MoReC [P63mc] was studied in r2SCAN, where its K0 equals 355 GPa.